Simulation summary

α-cristobalite SiO2(101) with 4.9 single silanols per nm², O atom (in C4H13N2OZr; bonded to H and Zr; accepting an H bond from O) of the adsorbed product of the step O-Zr(NMe2)3* + H2O → O-Zr(NMe2)2(OH)* + HNMe2 (earlier: Zr(NMe2)4 binds at O-H and loses NMe2 as HNMe2), coverage 0.61 per nm² by r²SCAN ΔSCF on r²SCAN+rVV10 geometries (remark: its lab check passed, but had no case like this; the product may have lower forms) => core-level O 1s binding energy (from the vacuum level of the adsorbate-free surface, calibrated to one measured line) 537.37 eV, core-level O 1s binding-energy shift (relative to the substrate's own line) -0.60 eV, initial-state part of the O 1s shift (relative to the substrate's own line) -0.39 eV, final-state (screening) part of the O 1s shift (relative to the substrate's own line) -0.21 eV